Ti3Ru (Immm) by DFT-r2SCAN => λ_dip (reflectance) 400 nm, reflectivity at the dip 51 %
CoAl2 (Fd-3m) by DFT-r2SCAN => λ_dip (reflectance) 410 nm, reflectivity at the dip 40 %
SrCa4InAl5 (P-6m2) by DFT-r2SCAN => λ_dip (reflectance) 670 nm, reflectivity at the dip 53 %
VMnFeIr (F-43m) by DFT-r2SCAN => λ_dip (reflectance) 550 nm, reflectivity at the dip 59 %